Compound, Symmetry, System, Theory, Result
Co₂₅Ru₄, "I-43m, #217", isolated As impurity, r²SCAN, heat of solution of As 0.32 eV; heat of solution of As at saturation 0.99 eV; change of volume by one atom of As 2.9 Å³
Cs₂F₆RbY, "Fm-3m, #225", -, r²SCAN, net magnetic moment 0.00 μB per atom
GeSbSe, "C2/m, #12", -, r2SCAN+D4, exfoliation energy 19.9 meV/Å²; exfoliation energy without the dispersion term 9.22 meV/Å²
Sc4As3Te, Cmmm, interstitial H, r²SCAN, binding energy of one added H atom -0.74 eV; volume that one added H atom takes up 3.8 Å³; change of the cell's net moment with one H atom added 0.00 μB